Computed values

When Y₂S₃ (space group Fddd) is calculated with DD-r2SCANH, the theoretical E_g^dir is 3.371 eV. Experiment gives Y2S3 (monoclinic, P21/m) a band gap of 2.58 eV.
When MgPbF6 (space group R-3) is calculated with GW (G0W0@HSE06), the theoretical E_g^dir is 7.514 eV.
When ordered Ge₀.₁₂₅Si₀.₈₇₅ (space group Cm) ((001) biaxial strain, ε_∥ = -2.4%, ε_⊥ = 0) is calculated with evGW0@r2SCAN, the theoretical E_g^dir is 1.496 eV.
When Mg6ZnO7 (space group I4/mmm) (+2.4% biaxial strain in the (110) plane, other dimensions held) is calculated with vdW-DF-cx, the theoretical E_g^dir is 3.449 eV.